Calculated properties

*CHCHCHCHCH → *CHCHCHCHC + *H over Ru(10-11) by RPBE//rev-vdW-DF2 (remark: not checked against measurements) => reaction energy relative to isolated adsorbed species, without coadsorbate interactions -0.63 eV
two-atom system of uncharged Mg and Au in free space, lowest-energy state found, μ > 0 for Au(δ+) polarity by scalar-relativistic r2SCAN => dipole at 2 Å internuclear separation -1.08 D, dipole at 2.2 Å internuclear separation -1.52 D
zero-bias MIM junction of FE Hf$_{0.5}$Zr$_{0.5}$O$_2$(001) (Pca2_1) with Pt(110) on both sides, 8 cation planes thick, ordered alloy, fcc Pt strained to fit the film, abrupt single-domain model, polarization counted from cubic fluorite, polarized from bottom to top, with one O moved from the film's outermost layer into the electrode at the bottom interface, one per 79 Å², neutral cell by PBEsol on r2SCAN+rVV10 geometries (remark: not checked against measurements; the electrode is strained by up to 5.7%; an electrode reconstructed; the defect is spread over several sites; an unfinished lab check has two electrodes in the wrong order) => total-energy change for uptake of that oxygen atom by the electrode 2.52 eV
amorphous InGaZnO4, Ga atom (bonded to 4 O; 3.66 Å from the defect) at an O vacancy (charge 0; the missing O was bonded to 1 Ga and 2 Zn; nearest metals Zn at 1.8 Å, Zn at 2.4 Å, Ga at 3.5 Å, Zn at 3.6 Å and Zn at 3.6 Å) by DFT-r2SCAN (remark: such values missed their lab check; a learned potential made the glass; it may ionize in a larger cell; includes a lasting rearrangement of the glass) => gallium-71 quadrupolar coupling C_Q -7.3 MHz, EFG tensor asymmetry 0.82
a free-standing (011) film of 8 cation layers cut from monoclinic (P21/c) HfO2, with 1 HF taken up on each face per 37 Å² cell by r2SCAN+rVV10 (remark: not checked against measurements) => mean effective coordination number CN_eff for cation plane 1 from the top surface and its counterpart from the bottom surface 5.8, mean effective coordination number CN_eff for cation plane 2 from the top surface and its counterpart from the bottom surface 6.7, mean effective coordination number CN_eff for cation plane 3 from the top surface and its counterpart from the bottom surface 6.8, mean effective coordination number CN_eff for cation plane 4 from the top surface and its counterpart from the bottom surface 6.7
HCl-covered Ge(100), 4.7 molecules/nm² adsorbed on the clean p(2×2) buckled-dimer reconstruction, 1.28 nm² surface cell by r2SCAN+rVV10 (remark: a rebuilt layer, which a real surface needn't reach; from a provisional projection) => mean Cl-Ge ICOHP for added Cl bonded to 1 Ge -6.26 eV, mean chlorine–germanium bond order (ICOBI) for added chlorine bound to 1 Ge 0.87
gas-phase ligand exchange RuCp2 + Al(CH3)3 → Ru(CH3)Cp + Al(CH3)2Cp by ωB97M-V//ωB97X-D3(BJ) (remark: not checked against measurements) => enthalpy change from reactants to products at 298 K 299.5 kJ/mol, reaction Gibbs energy Δ$_r$G at 100 °C and 1 bar 279.6 kJ/mol, reaction Gibbs energy Δ$_r$G at 200 °C and 1 bar 274.3 kJ/mol, reaction Gibbs energy Δ$_r$G at 300 °C and 1 bar 268.9 kJ/mol, reaction Gibbs energy Δ$_r$G at 400 °C and 1 bar 263.5 kJ/mol
non-crystalline Ga-Zn oxide of metal composition Ga:Zn = 1:2, O atom (bonded to 1 Ga and 2 Zn; 2.54 Å from the defect) at interstitial H (charge -1; as H on metal; nearest metals Zn at 1.7 Å, Zn at 1.7 Å, Zn at 2.6 Å, Ga at 2.6 Å and Zn at 3.4 Å) by HSE06 on r2SCAN geometries (remark: such values missed their lab check; a learned potential made the glass; usually not the lowest form at this charge) => C_Q(¹⁷O) 5.72 MHz
the reaction SiH3F* → SiH2F* + H* on Si-terminated C49-TiSi2(021) (axes a < c < b) by harmonic transition-state theory on r2SCAN+rVV10//rev-vdW-DF2 (remark: the same calculation in rev-vdW-DF2 missed its lab check on barriers) => decadic logarithm of the forward rate coefficient in s⁻¹ at 200 °C 11.6, decadic logarithm of the forward rate coefficient in s⁻¹ at 300 °C 11.7, decadic logarithm of the forward rate coefficient in s⁻¹ at 400 °C 11.8, log10 of the reverse reaction rate per site in s⁻¹ at unit coverages and 300 °C 2.5, base-10 logarithm of the reactive sticking coefficient at 300 °C -1.0
2H-tungsten disulphide (P6$_3$/mmc), interstitial H atom ($\mathrm{H_{i}}$), 2H polytype, lattice fixed to experiment, defect charge -1, point group Cs by RPBE => hydrogen–sulfur bond distance in the defect center 1.511 Å
(101)-oriented α-cristobalite SiO$_2$ with a single-silanol surface concentration of 4.9 × 10¹⁴ cm⁻², O atom (in C2H8AlHfO3; bonded to H, Al and Hf) of the adsorbed product of the step Hf-O-H* + AlMe3 → Hf-O-AlMe2* + CH4 (earlier: HfCl4 binds at O-H and loses Cl as HCl, then H2O replaces the grafted group's Cl with OH, releasing HCl (three times)), areal coverage of 0.61 per square nanometer by r2SCAN on r2SCAN+rVV10 geometries (remark: the product may have lower forms) => ground-state partial charge on O from Bader analysis -1.38 e, O Bader charge (core-hole state, incl. hole charge) -0.99 e, gain in QTAIM electron population of the adsorbate due to the core hole (exaggerates the charge transfer) 0.15
B1-phase AlN with In occupying 50% of cation sites, 0 GPa, Al$_{24}$In$_{24}$N$_{48}$ quasirandom supercell, single configuration by r2SCAN+rVV10 => Q$_{Bader}$(Al), mean 2.50 e, Q$_{Bader}$(In), mean 1.68 e, Q$_{Bader}$(N), mean -2.09 e